Computed values

The Va_Se^0 defect (site 3 of 7) in Sn2Pt3S3Se7 (P3m1, No. 156) (cell size N_atoms = 45) was studied in r2SCAN+rVV10, where its N(E) within ~0.4 eV of EF equals 0.125 states/eV per atom.
Within HSE06 hybrid DFT, a neutral Ge-on-Ir antisite in Ca3Ir4Ge4 (I-43m) (33-atom cell) is found to have a N(E) within ~0.4 eV of EF of 0.205 states/eV per atom.
The Si_In defect (site 4 of 5) in In5GaTe4Se2 (P3m1, No. 156) (substituted fraction x = 1/15) was studied in mBEEF, where its N(E) within ~0.4 eV of EF equals 0.376 states/eV per atom.
Within DFT (PBEsol), the Si_Nb defect in δ′-NbN (P63/mmc, No. 194) (substituted fraction x = 1/18) is found to have a N(E) within ~0.4 eV of EF of 0.263 states/eV per atom.
Within r2SCAN meta-GGA, La2Pd3Zn4Al (P-4m2, No. 115) is found to have a N(E) within ~0.4 eV of EF of 0.529 states/eV per atom.
The W_V defect (next to 4 Al and 8 V) in V5Al3 (C2/m, No. 12) (substituted fraction x = 1/20) was studied in BEEF-vdW, where its N(E) within ~0.4 eV of EF equals 0.879 states/eV per atom.
Fe substituting for Sn in Ti5Sn3 (P63/mcm) (1 in 12) was studied in r2SCAN meta-GGA, where its N(E) within ~0.4 eV of EF equals 0.833 states/eV per atom.
TaPt2Pd (Pmmn) was studied in r2SCAN+SOC, where its N(E) within ~0.4 eV of EF equals 0.440 states/eV per atom.